With r2SCAN+rVV10 shifted to the HSE06 gap, we obtain for Sr3AlP3 in Cmce a refractive index at long wavelengths of 2.69, an electronic permittivity of 7.21, a refractive index at 589 nm of 3.18, a birefringence at long wavelengths of 0.077, a birefringence at 589 nm of 0.232 and an onset of direct absorption at 1 per μm of 2.03 eV.

Calculations on Na2BaPuCl8 in P2/m with r2SCAN+U yield a site moments (Pu) of 3.87 μB.

With DFT (r2SCAN), we obtain for La5Ga5Al2 in C2/m an absorption of a small sphere in water (400 to 700 nm) of 18 μm²/μm³ and an absorption of a small sphere in water (700 to 1350 nm) of 5.5 μm²/μm³.

Calculations on C8H20Br2N2 in P21/c with r2SCAN+rVV10 yield a quadrupole coupling size (Br) of 11.0 MHz and a highest NQR line (Br) of 5.72 MHz.

With r2SCAN+rVV10, we obtain for Cs2Se4S in P-1 a volume of 33.7 Å³ per atom.

With r2SCAN+rVV10 shifted to the HSE06 gap, we obtain for Np(HF2)F4 in C2/m a refractive index at 589 nm (at 30° from a) of 1.52, a refractive index at 589 nm (along b) of 1.62 and a refractive index at 589 nm (at 23° from c) of 1.64.

With r2SCAN+rVV10, we obtain for YSeI in Pmmn an energy above hull of 0.0 meV/atom, a cohesive energy of 4.78 eV/atom, a density of 4.65 g/cm³ and a formation energy with spin-orbit coupling of -1.940 eV/atom.

Calculations on BaAu3Al4 in P4/mmm with DFT (r2SCAN) yield an interband ε2 (3 eV) of 13 and an interband ε2 (5 eV) of 5.3.

Calculations on RbMgInF6 in Imma with DFT (r2SCAN) yield a hole mass (along a) of 3.0 m_e, a hole mass (along b) of 13 m_e and a hole mass (along c) of 22 m_e.

With DFT (r2SCAN), we obtain for Pr2Co15Al2 in R-3m (remark: metallic, and in good metals electrons carry most of the heat) a bulk over shear modulus of 2.77, a longitudinal sound speed of 5.18 km/s, a transverse sound speed of 2.56 km/s, a mean sound speed of 2.87 km/s, a Debye temperature of 361 K and a minimum lattice thermal conductivity of 1.0 W/(m K).

With DFT (r2SCAN), we obtain for Zr3IrCu2 in Cmmm a resistivity times mean free path along worst axis of 19.6 ×10⁻¹⁶ Ω m².

Calculations on C12H16Cl2N4Ni in P21/c with r2SCAN+rVV10 shifted to the HSE06 gap yield a refractive index at 589 nm (at 15° from a) of 1.69, a refractive index at 589 nm (along b) of 1.78 and a refractive index at 589 nm (at 39° from c) of 1.87.

With DFT (r2SCAN), we obtain for Y6Mg2C in C2/m a field gradient Vzz (Mg) of 0.23 ×10²¹ V/m², a field gradient's asymmetry (Mg) of 0.96, a quadrupole coupling size (Mg) of 1.12 MHz, a highest NQR line (Mg) of 0.299 MHz, a field gradient Vzz (C) of 0.08 ×10²¹ V/m² and a field gradient's asymmetry (C) of 0.24.

With DFT (r2SCAN), we obtain for MoPt4Cu in C2/m a resistivity times mean free path along worst axis of 16.2 ×10⁻¹⁶ Ω m².

With r2SCAN+rVV10 shifted to the HSE06 gap, we obtain for K2PtP2 in Cmcm a theoretical onset above band gap of 0.19 eV, an onset of direct absorption at 10 per μm of 1.68 eV and an efficiency of an ideal solar cell 0.5 μm thick by direct absorption of 27.8 %.

With DFT (r2SCAN), we obtain for Ti3Rh3Ge2Si in P-62m an electrons per atom (filled shells, Ge 4p) of 3.1, a band centre from the Fermi level (filled shells, Ge 4p) of -3.70 eV, an electrons per atom (filled shells, Si 3p) of 2.9 and a band centre from the Fermi level (filled shells, Si 3p) of -4.23 eV.